Calculated properties

trigonal Cd2BaCSe (P3m1), neutral O interstitial defect (O_i), under -1% of biaxial strain in the (0001) plane (on the ordered crystal's own axes), 30-atom cell, from the pure elements
functional: WC
remark: doubtful: it includes the strain energy of another functional's geometry
formation energy: -3.07 eV

InGaO2 (P3m1), sheet, 4 layers
functional: PBE+D3(BJ)
remark: doubtful
work function: 4.49 eV

trigonal GeBi4Te7 (P-3m1)
functional: r2SCAN+rVV10
lattice constant a: 4.357 Å
lattice constant c: 24.44 Å
experimental value: a = 4.36 Å (GeSb4Te7 type, trigonal)

orthorhombic ordered Sn0.25Ge0.125Si0.625 (Cmm2), Ga substitutional on Si (Ga_Si) (site 3 of 3), 1 in 20
functional: PBEsol
substitution energy: 0.09 eV

trigonal ordered W0.5Mo0.5SSe (P3m1), neutral Se vacancy (V_Se) (site 1 of 4), 36-atom cell, from the pure elements
functional: r2SCAN+D3(BJ)
formation energy: 2.95 eV

tetragonal AgCsF3 (I4/mcm), neutral Cs vacancy (V_Cs), 30-atom cell
functional: r2SCAN
density of states within about 0.4 eV of the Fermi level: 0.220 states/eV per atom

rhombohedral SnCdP2(11-20) slab (R3m), 4.2 Å film
functional: PBEsol+D3(BJ)
electron affinity: 4.25 eV
experimental value: SnCdP2 (chalcopyrite, I-42d): electron affinity 4.41 eV

γ-TaNO(110) slab, 11.1 Å film
functional: PBEsol
ionization energy: 6.48 eV

trigonal TaTiN2(10-10) slab (P-3m1), 5.1 Å film
functional: r2SCAN+SOC
density of states within about 0.2 eV of the Fermi level: 0.654 states/eV per atom

2H-InAs(10-10) slab, 7.5 Å film
functional: PBEsol
surface energy: 0.46 J/m2
experimental value: InAs (F-43m): surface energy 0.43 J/m² (single crystal, (110) face, indentation)

monoclinic ReMoS4 (Cm)
functional: LDA
volume: 16.6 Å³/atom

Mg2CdZnS4 (Pm)
functional: PBEsol
mean distance from S to its 4 nearest neighbours: 2.438 Å

orthorhombic WC (Immm), Cl substitutional on C (Cl_C), under -1.5% of biaxial strain in the (110) plane, 1 in 16
functional: r2SCAN
density of states within about 0.4 eV of the Fermi level: 0.493 states/eV per atom

tetragonal Ru2TaTi(110) slab (P4/mmm), 4.3 Å film
functional: PBEsol
remark: doubtful
density of states within about 0.2 eV of the Fermi level: 0.799 states/eV per atom

orthorhombic Pb2SnSiCGe3(010) slab (Amm2), 8.3 Å film
functional: PBE
density of states within about 0.2 eV of the Fermi level: 0.299 states/eV per atom

GaNbO4 (C2/m)
functional: PBEsol
formation energy: -2.45 eV/atom

ScSbSeTe2, sheet
functional: r2SCAN
remark: doubtful
ionization energy: 5.33 eV

monoclinic ordered Sn1.5Ge0.5SiN4 (Pm), neutral N vacancy (V_N) (site 6 of 8), 28-atom cell
functional: PBE
calculated widest gap near the Fermi level: 1.283 eV
calculated gap between filled and empty levels: 0.000 eV

SrScSn2Si2 (Amm2), (010) surface, 4.2 Å film
functional: PBEsol
surface energy: 0.66 J/m2

trigonal WHfCN (P3m1)
functional: PET-OMAD-S (machine-learned potential)
remark: without LO-TO splitting
highest zone-center phonon frequency: 723 cm-1

trigonal ordered In0.5Ga0.5Se (P3m1), sheet, 2 layers
functional: HSE06+D3(BJ)
calculated smallest direct gap: 1.840 eV

orthorhombic VNb2N3 (Pmn2_1)
functional: PET-MAD-S 1.6 (machine-learned potential)
volume: 10.2 Å³/atom

orthorhombic Y2InSc2N5(010) slab (Immm), 7.0 Å film
functional: revTPSS
calculated band gap: 0.71 eV

orthorhombic RuAsP(100) slab (Pmn2_1), 7.3 Å film
functional: r2SCAN
remark: doubtful: it includes the strain energy of another functional's geometry
surface energy: 1.72 J/m2

quaternary Heusler AlCoFeV (F-43m), neutral Co antisite on the Fe site (Co_Fe), 32-atom cell, from the pure elements
functional: r2SCAN
formation energy: -0.53 eV

RbNiCl3 (P63/mmc)
functional: LDA
calculated band gap: 0.79 eV

orthorhombic Si3GeSn2 (Imm2)
functional: PET-OMat-S (machine-learned potential)
formation energy: 0.13 eV/atom

trigonal AlGaInSb3(11-20) slab (P3m1), 8.9 Å film
functional: PBE
remark: doubtful: it includes the strain energy of another functional's geometry
surface energy: 0.40 J/m2

triclinic ordered Sn0.25Si0.5Ge0.25O2 (P1)
functional: r2SCAN
mean electron effective mass: 0.61 m_e

rhombohedral ordered SnS1.5Se0.5 (R-3m), Br substitutional on Se (Br_Se), 1 in 4
functional: r2SCAN+D3(BJ)
substitution energy: -0.20 eV

scheelite NbLaO4(001) slab, 11.7 Å film
functional: PBEsol
ionization energy: 6.71 eV

willemite-II Si3N4 (I-43d), neutral H interstitial, 28-atom cell, N-rich
functional: WC
remark: doubtful: it includes the strain energy of another functional's geometry
formation energy: 3.00 eV